Simulation summary

Crystal; Symmetry; Method; Frequency of the strongest IR mode [1/cm]; Absolute infrared intensity of the most intense band [km/mol]; IR intensity summed over all modes [km/mol]; Wavenumber of the highest-lying longitudinal polar phonon [1/cm]
F1 S2 Sc1 Sr1; P4/mmm; r²SCAN; 337; 1082; 3627; 555